DFT results

ωB97M-V/SMD//B3LYP-D4 with no outer waters gives [Rh(NH3)(H2O)5]³⁺ in aqueous solution (octahedral, singlet) a Rh partial atomic charge (IAO) of 1.40 e, an intrinsic atomic orbital charge on the ammonia ligand of 0.40 e, an average intrinsic atomic orbital (IAO) charge per coordinated water molecule of 0.24 e and a charge of the most positive hydrogen atom in the intrinsic atomic orbital basis of 0.457 e.